Computed values

LaCuZnGa2 (space group I-4m2), neutral copper vacancy, 25-atom supercell / HSE06 / average DOS within approximately ±0.4 eV of the Fermi level 0.351 states/eV per atom
Ta2WMn (space group Fm-3m), (110) surface, 11.1 Å film / HSE06 / theoretical band gap 0.00 eV
Pd4Ag3 (space group I4/mmm) / SG4 / average DOS within approximately ±0.2 eV of the Fermi level 0.969 states/eV per atom
Al4CS4 (space group Cmc21) / PBEsol / E_f -0.77 eV per atom